According to r²SCAN on HSE06 geometries, S on Si's site next to interstitial N in diamond cubic Si [Fd-3m] (charge 0, spin 1/2, about Cs symmetry, nucleus: Si with 4 Si at 2.36 to 2.37 Å, 5.91 Å from the atom with the most spin, mean of 2 alike) (remark: the cell is far too small for this state) has a net spin on the atom (in its Voronoi cell) of 0.010 electrons.
According to r²SCAN on r²SCAN+rVV10 geometries, the reaction Si-O + CH3OH → Si-OCH3 + H-O of one molecule with one Si-O bond in porous organosilicate glass (SiCOH) with two methyl groups to three Si (modelled as Si27C18O45H54) (at one 1.64 Å bond picked for a low transition state, with the attacked Si bonded to 3 O and 1 C, and the leaving O to 2 Si at an angle of 128° to the bond) (remark: not checked against measurements; the glass is a bond-switching model) has an energy of the molecule beside the bond before it reacts (relative to the free gas and the empty glass) of -0.25 eV.
At the r²SCAN level, rhodium aluminide [Pm-3m, No. 221] (sheared along [001] on (110), cell otherwise free to relax) (remark: past the first instability in r2SCAN) shows a lowest phonon frequency (over a small supercell's wavevectors without the translations, negative if imaginary, at 21% shear strain) of -0.45 THz and a lowest phonon frequency (over a small supercell's wavevectors without the translations, negative if imaginary, at 24.5% shear strain) of -2.25 THz.
At the B3LYP-D4/C-PCM level, the second transition state in the aqueous cleavage of the Si-O bond of Si(OH)3-OH by OH⁻ (1 further explicit water, etchant at 1 mol/L, associative path; at this point: Si-O breaks and H transfer) shows a Si-O distance (bond to the leaving group) of 2.357 Å and a magnitude of the imaginary frequency of 218 cm-1.
At the r²SCAN+rVV10 level, tetragonal (P4mm) PbTiO3(001) sandwiched between short-circuited Ir(001) electrodes (film of 16 cation layers, bottom termination TiO2, top termination PbO, face-centred cubic Ir electrodes matched to the film lattice, ideal abrupt interfaces, single-domain, P directed toward the bottom interface) (remark: not checked against measurements; carriers spilled into the film in r2SCAN+rVV10, so barriers and fields reflect a pinned band edge, not the interface) shows an out-of-plane polarization in the film's middle as a share of the bulk's of 76 %.
According to r²SCAN, the P42/mnm phase of SnO2 in which selenium substitutes for 1.04% of the oxygen atoms (5.7×10²⁰ dopants per cm³) (q = 0 dopants in a periodic supercell, undoped-host r2SCAN lattice parameters, site symmetry C_s, scalar-relativistic) (remark: not checked against measurements; another form is close in energy, and other methods may prefer it) has a computed mean energy of the second-lowest impurity band in the gap (above the valence band edge) of 0.63 eV, a computed bottom of the second-lowest impurity band in the gap (above the valence band edge) of 0.62 eV, a computed top of the second-lowest impurity band in the gap (above the valence band edge) of 0.64 eV, a filling of the second-lowest impurity band in the gap of 100 %, a share on Se of the second-lowest impurity band in the gap of 45 % and a share on Se's neighbors of the second-lowest impurity band in the gap of 5 %.
At the ωB97M-V//ωB97X-D3(BJ) level, the gas-phase ligand exchange SiF4 + TiCl4 → SiClF3 + TiCl3F (remark: not checked against measurements) shows an activation enthalpy at 298 K (from separated reactants, singlet path) of 87.9 kJ/mol.
According to transition-state theory with Eckart tunneling on r²SCAN-D4//ωB97X-D3(BJ), the gas-phase abstraction Rh(EtCp)(chd) + Br → Rh(cyclo[C(CHCH3)CHCHCHCH])(chd) + HBr (chd: 1,3-cyclohexadiene) (remark: not checked against measurements; overstated, as the saddle lies below the reactants) has a log10 of the rate constant in cm³ molecule⁻¹ s⁻¹ (100 °C, high-pressure limit) of -9.6, a log10 of the rate constant in cm³ molecule⁻¹ s⁻¹ (200 °C, high-pressure limit) of -9.5, a log10 of the rate constant in cm³ molecule⁻¹ s⁻¹ (300 °C, high-pressure limit) of -9.5 and a log10 of the rate constant in cm³ molecule⁻¹ s⁻¹ (400 °C, high-pressure limit) of -9.4.
According to LDA, polar orthorhombic (Pca21) ZrO2 with Al on 12.5% of the cation sites and compensating vacancies on 3.12% of the O sites ((001) film at -2% biaxial strain, one quasi-random Zr28Al4O62 cell) (remark: not checked against measurements; the polar phase is strongly distorted) has a lattice constant a of 5.066 Å, a lattice constant b of 4.884 Å and a lattice constant c of 5.078 Å.
At the PBEsol on HSE06 geometries level, substitutional Mn on the Hf site (Mn_Hf) in HZO [Pc, No. 7] (polar orthorhombic phase, Hf and Zr in alternate (001) planes, charge -2, spin 5/2, about C1 symmetry, nucleus: Mn with 6 O at 2.09 to 2.34 Å, part of the defect and with the most spin) shows a net spin on the atom (in its Voronoi cell) of 4.526 electrons.
At the level of a mean-field microkinetic model on optB88-vdW//rev-vdW-DF2 (worse than guessing on published processes), plasma-free ALD of ZrSi2 on the Si-terminated (021) face of ZrSi2 (axes ordered c < a < b) with alternating Zr(N(CH3)2)4 and SiH2Cl2 pulses, Zr(N(CH3)2)4 first (doses: 10 Pa for 2 s then 100 Pa for 10 s, with 5 s purges) (remark: this model missed its lab check; growth from the precursor alone may be false; the model has no sink for the precursor's carbon, so any that stays limits growth; some by-products' volatility is assumed; saturation is unsure, as dense layers rebuild the surface; no growth of ZrSi2, with solid Si3N4 favoured; that may be false, as this functional puts deposition too far uphill) shows a net Si growth per cycle (100 °C) of 0.00 atoms/nm² and a net Zr growth per cycle (100 °C) of 0.00 atoms/nm².
At the optB88-vdW//rev-vdW-DF2 level, the carbon-depositing step CH3C* → CH3* + C* on mixed cobalt/silicon-terminated CoSi2(110) (remark: the same calculation in rev-vdW-DF2 missed its lab check) shows an activation barrier from the adsorbed reactant of 1.98 eV.
At the HSE06 level, substitutional In on the Zr site (In_Zr) in tetragonal zirconia (remark: the host's gap may be too narrow; not checked against measurements) shows a transition level above valence band (+1/-1) of 1.54 eV and a transition level below conduction band (+1/-1) of 4.17 eV.
At the HISS level, O at an interstitial site in amorphous In-Ga oxide (In:Ga = 1:2 at. ratio) (site where the 0 charge state forms a peroxide anion, each O coordinated to two Ga, at 1.91 and 1.94 Å for one O and 1.99 and 2.03 Å for the other) (remark: a learned potential made the glass; not checked against measurements, and a related check on crystals missed; a single hole may be bound too weakly; one site in one model; includes a lasting rearrangement of the glass) shows a transition level below conduction band (0/-1) of 1.06 eV.
At the HSE06 on r²SCAN geometries level, MgZnO2 (Pmc21) with Sb on 12.5% of the Zn sites (2.6×10²¹ cm⁻³) (ordered alloy, periodic array of neutral dopants, at the undoped r2SCAN lattice, site symmetry m, no spin-orbit coupling) (remark: not checked against measurements; the host is distorted throughout the cell; another form is close in energy, and other methods may prefer it) shows a computed mean energy of the minority-spin impurity band in the gap (above the valence band edge) of 1.67 eV, a computed bottom of the minority-spin impurity band in the gap (above the valence band edge) of 1.33 eV, a computed top of the minority-spin impurity band in the gap (above the valence band edge) of 1.76 eV, a filling of the minority-spin impurity band in the gap of 100 %, a share on Sb of the minority-spin impurity band in the gap of 29 % and a share on Sb's neighbors of the minority-spin impurity band in the gap of 59 %.
At the PBEsol level, a CuInP2S6-type monolayer of AgBiP2Se6 at the transition state of uniform reversal with its dipole opposite to the polar form's (the polar form is taken with its dipole pointing up, in an applied vertical field D/ε0, positive upward, atoms held fixed) (remark: not checked against measurements) shows an energy relative to its polar form at -2 V/nm of 34.00 meV per 10-atom cell, an energy relative to its polar form at -1 V/nm of 38.22 meV per 10-atom cell, an energy relative to its polar form at -0.4 V/nm of 40.69 meV per 10-atom cell, an energy relative to its polar form at 0 V/nm of 42.31 meV per 10-atom cell, an energy relative to its polar form at 0.4 V/nm of 43.90 meV per 10-atom cell and an energy relative to its polar form at 1 V/nm of 46.25 meV per 10-atom cell.
At the RPBE on r²SCAN geometries level, Cr diffusion via vacancies in dimolybdenum carbide [Pbcn, No. 60] (replacing molybdenum, paired with a molybdenum vacancy, with a < c < b) shows a magnetic moment of Cr (at the transition state) of 1.48 μB.
At the PBEsol on rescaled r²SCAN geometries level, cleavage on the (101) plane of barium titanate [P4mm, No. 99] (tetragonal perovskite structure, symmetric O/O termination, planes 0.05 Å apart) (remark: not checked against measurements; in r2SCAN the structure is unstable, or nearly so, even before it's strained) shows a peak traction (in rigid separation, estimated at r2SCAN's peak opening) of 23.1 GPa.
At the HSE06 on r²SCAN geometries level, an O atom (bonded to 2 In and 2 Ga; 3.30 Å from the defect) at interstitial H (charge -1; as a hydroxyl; nearest metals Zn at 2.4 Å, In at 2.5 Å, In at 2.5 Å, Ga at 2.7 Å and Ga at 2.7 Å) in amorphous In-Ga-Zn oxide (In:Ga:Zn = 2:3:1) (remark: such values missed their lab check; a learned potential made the glass; metals trap two of the electrons, and in HSE06 such forms are almost never as stable as charge +1) shows a quadrupole coupling C_Q of ¹⁷O of 2.49 MHz.
According to RPBE, rhodium at the coincidence interface joining Cu(111) to bcc Ta(110) (one impurity atom per 0.78 nm², near-coincidence match of 14:10 surface cells, in-plane rotation 10.2°, misfit accommodated by straining the tantalum 3.1% and -2.7%) (remark: the same calculation in r2SCAN missed its lab check; an idealized interface, with no sites tried inside the Ta; the conductor would break within itself first) has a Rice-Wang change in the work of separation per solute atom (negative if embrittling) (solute on the Ta fracture surface) of -0.32 eV.
At the DD-r²SCAN level, the Be-Ga pair (Be_Si–Ga_Si) in 4H-silicon carbide (global-minimum configuration found for each charge state) (remark: the spin is unsure; not checked against measurements) shows a lowest principal value of the elastic dipole (positive if it expands the crystal) (charge -1, Fermi level at the valence band top) of -4.0 eV, a middle principal value of the elastic dipole (positive if it expands the crystal) (charge -1, Fermi level at the valence band top) of 8.9 eV and a highest principal value of the elastic dipole (positive if it expands the crystal) (charge -1, Fermi level at the valence band top) of 13.2 eV.
At the rev-vdW-DF2 level, gaseous GaC6H13O3, the monomer of Ga2(C4H7O3)2(Me)4 (C4H7O3 has SMILES COC(=O)C(C)[O-]) (from the crystal with space group P21, 2 formula units per primitive cell) shows a dipole moment of 4.23 D and a lowest harmonic wavenumber of 39 cm-1.
At the DD-PBE0 on HSE06 geometries level, the Zr-H pair (Zr_Hf–H_i) in monoclinic hafnium oxide [P2_1/c, No. 14] (charge 0, spin 1/2, about C1 symmetry, nucleus: Hf with 7 O at 2.06 to 2.25 Å, 3.23 Å from the atom with the most spin) (remark: hardly checked against measurements for such a metal; this charge is never the stable one; the isotropic part lacks core polarization) shows an isotropic ¹⁷⁷Hf hyperfine coupling a of -11.2 MHz and an axial ¹⁷⁷Hf hyperfine coupling b (A∥ = a + 2b) of 3.23 MHz.
At the rev-vdW-DF2 level, the CHCHO adsorbate on Ir(100) shows a shortest bond from adsorbate C to surface Ir of 2.03 Å, a shortest bond from adsorbate O to surface Ir of 2.11 Å, a C-H bond length within the adsorbate of 1.10 Å, a C-C bond length within the adsorbate of 1.42 Å and a C-O bond length within the adsorbate of 1.36 Å.